Calculated properties

Formula & Space group & Functional & Remark & Formation energy from the elements [eV atom⁻¹] \\
\hline
Cu2HgSiS2Se2 & Fmm2 & HSE06 & - & -0.46 \\
YNi2TaO6 & R3 & PBEsol & - & -2.19 \\
Ca5Al4Sn intermetallic & P4/mmm & HSE06 & - & -0.26 \\
ZrFe5B2 (zirconium iron boride) & Immm & MS-B86bl & doubtful: it includes the strain energy of another functional's geometry & -0.35 \\
Mg4In4Sn intermetallic & Cm & PET-OMAD-S (machine-learned potential) & - & -0.08 \\
BaLaAuTe3 (barium lanthanum gold telluride) & Cmcm & SevenNet-0 (machine-learned potential) & - & -1.38 \\
Cs2PtIClBr2 & Pm & HSE06 & - & -1.39 \\
Cd4SSeTe2 & P-4m2 & LDA & - & -0.46 \\